Calculated properties

compound	case	method	remark	result
4H-SiC(0001) with all surface Si atoms passivated by one OH each	etch step (*C)3Si(OH) + H2O(g) + H2O(g) → (*C)2Si(OH)2 + *CH + H2O(g) (H2O breaking the Si-C back bond, with a second H2O as the proton's relay), computational cell spanning 0.98 nm² in the surface plane	r²SCAN+rVV10	on the hexagonally stacked one of this polytype's two terraces; the saddle covers only a later part of the step	change in the slab's outward dipole per simulation cell on going from the unreacted surface to the saddle point 0.02 e Å
an O vacancy with added F near the interface of amorphous Al2O3 on bixbyite In2O3(001)	5.2 Å into the amorphous Al2O3 from interface 1	HSE06 hybrid DFT	one site in one model	net spin magnetic moment in charge state +1 0.00 Bohr magnetons; length of the shortest bond formed by the F atom, with Al, charge state +1 1.771 angstrom; intrinsic atomic orbital (IAO) partial charge of F in charge state +1 -0.50 e
BF₃ on F-terminated monoclinic HfO₂(1̄11), 18.3 F per nm²	molecular adsorption, coverage 0.76 nm⁻²	r²SCAN+rVV10	the surface is metastable, as it has a lower form; a bond of the surface opens	surface distortion energy 0.80 eV; ΔE_def of the adsorbate 1.24 eV; interaction energy of the deformed adsorbate and surface -2.71 eV; nonlocal dispersion contribution to the adsorption energy -0.25 eV; ZPE change on adsorption 0.03 eV; maximum harmonic frequency of the adsorbate 1412 cm^-1
amorphous phase of In-Ga-Zn-O with 2:1:1 cation stoichiometry	O atom (bonded to 2 In and 1 Ga; to 3 In and 1 Ga without the defect; 2.47 Å from the defect) at an O vacancy (charge +2; the missing O was bonded to 2 In and 1 Zn; nearest metals In at 2.5 Å, In at 2.5 Å, Zn at 2.6 Å, Ga at 2.7 Å and Ga at 3.4 Å)	r2SCAN meta-GGA	such values missed their lab check; a learned potential made the glass	C_Q(¹⁷O) 4.43 MHz; EFG tensor asymmetry 0.29
clean (112̄0) surface of AlN	reaction In(CH3)3(g) → In(CH3)2* + CH3* (dissociative adsorption; In(CH3)2 goes to the N atom and CH3 to the Al atom) at two bonded surface atoms (bare Al and bare N), cell cross-section 1.07 nm² parallel to the surface	rev-vdW-DF2//r²SCAN+rVV10	r2SCAN+rVV10 missed its lab check on barriers; a lower path may exist; the saddle covers only part of the step	surface reaction barrier from the adsorbed reactant, E_act 0.32 eV; energy of the transition state above the separated reactants -1.62 eV
H-terminated Si(001)-(2×1) with one subsurface Ge atom directly below the reaction site	reaction Si2H6(g) + H* → SiH3* + SiH4(g) (exchange with a surface group; the molecule's Si atom gives one of its own H atoms to the leaving group, and takes the surface's) at a surface Si atom, cell cross-section 2.36 nm² parallel to the surface	transition-state theory on ωB97M-V//r²SCAN+rVV10	not checked against measurements	log10 of the gas-surface reaction rate in s⁻¹ per free site at a reactant gas pressure of 1 Torr and 400 °C -8.6; log10 of the gas-surface reaction rate in s⁻¹ per free site at a reactant gas pressure of 1 Torr and 600 °C -6.0; log10 of the gas-surface reaction rate in s⁻¹ per free site at a reactant gas pressure of 1 Torr and 800 °C -4.4; log10 of the gas-surface reaction rate in s⁻¹ per free site at a reactant gas pressure of 1 Torr and 1000 °C -3.2; base-10 logarithm of the rate constant (s⁻¹) at 400 °C, with the adsorbed state as the initial state -1.4; base-10 logarithm of the rate constant (s⁻¹) at 600 °C, with the adsorbed state as the initial state 1.8
a-InGaZnO₄ at a low density of 5.53 g/cm³	O atom (neighbours In at 2.06 Å (which has 5 O), In at 2.08 Å (5 O), In at 2.11 Å (5 O); 2.65 Å from the defect) at interstitial H (charge 0; as H on metal; nearest metals In at 2.1 Å, In at 2.7 Å, In at 2.8 Å, Zn at 3.0 Å and In at 3.4 Å)	HSE06 on r²SCAN geometries	a learned potential made the glass; this form is never the stable one in HSE06	¹⁷O a_iso -2.9 MHz; smallest-magnitude ¹⁷O A-tensor principal component 1.4 MHz; intermediate-magnitude ¹⁷O A-tensor principal component 1.4 MHz; principal value of A(¹⁷O) with the largest magnitude -11.5 MHz
gaseous CFClBrI	name: bromochlorofluoroiodomethane	B2GP-PLYP-D3(BJ)//ωB97X-D3(BJ)	-	vertical IP 9.86 eV; adiabatic ionization energy (AIE) 9.68 eV
reaction dmap* → CH3N(CH3)CH2C(CH3)O* + H* on Cu(111)	dmap: 1-dimethylamino-2-propoxide	rev-vdW-DF2	not checked against measurements	energy change of the surface reaction, each species adsorbed on its own 0.72 eV
an O vacancy near the interface of amorphous Al2O3 on amorphous InGaZnO4	0.6 Å into the amorphous Al2O3 from interface 1, total charge 0, reaction: the O vacancy + H2 → 2 H on its cations	HISS	one path at one site in one model; an end point may not be fully relaxed; may include a change elsewhere in the stack; its electrons have left the vacancy; not checked against measurements	ETS relative to neutral site + H₂(g) -0.01 eV; energy of the final state with respect to the neutral site plus free H₂ -0.89 eV
cubic O₃SrTi	point defect Ruᵢ	HSE06 hybrid DFT	-	shortest Ru–O separation, defect charge +4 1.89 angstrom; shortest Ru–O separation, defect charge +3 1.92 angstrom; shortest Ru–O separation, defect charge +1 2.01 angstrom; shortest Ru–O separation, defect charge 0 2.09 angstrom
amorphous form of Ga₂O₃	H atom (neighbours Ga at 1.64 Å (which has 3 O), Ga at 2.05 Å (3 O); nearest O at 2.56 and 2.73 Å) at an O vacancy holding one H (charge 0; as H on metal; the missing O was bonded to 3 Ga; nearest metals Ga at 1.8 Å, Ga at 2.2 Å, Ga at 2.2 Å, Ga at 3.0 Å and Ga at 3.2 Å)	r2SCAN meta-GGA	a learned potential made the glass; this form is never the stable one in HSE06	s-like net spin within the atom's PAW radius 0.000 electrons
two-atom system of uncharged Sn and Ba in free space	lowest-energy electronic solution found, vs. two non-interacting atoms	scalar-relativistic r²SCAN	not checked against measurements	V(r = 0.8 Å) 770.1 eV; V(r = 0.9 Å) 490.1 eV; V(r = 1 Å) 314.4 eV; V(r = 1.1 Å) 206.9 eV; V(r = 1.2 Å) 140.2 eV; V(r = 1.3 Å) 97.04 eV
the (22-43)[1-100] symmetric tilt grain boundary in hcp Ru	-	RPBE	not checked against measurements; the work of separation may be too high; may not be converged	work of separation, W_sep 4.10 J/m²
F-adsorbed Al(111) (θ = 21.8 F/nm², initially adsorbate-free surface)	reaction HF(g) → F(surface) + 1/2 H2(g), simulation cell with a 0.83 nm² cross-section parallel to the surface	r²SCAN+rVV10	this method missed its lab check; a rebuilt layer, which a real surface needn't reach	avg. reaction energy, zero to current coverage -2.01 eV
wurtzite GaN with Lu on 8.33% of the cation sites	(0001) film at +1% biaxial strain, one quasi-random Ga44Lu4N48 cell, single domain	DFT (PBEsol)	the same calculation in r2SCAN+rVV10 missed its lab check	effective piezoelectric coefficient d33,f of a clamped film along the film normal 3.83 pm/V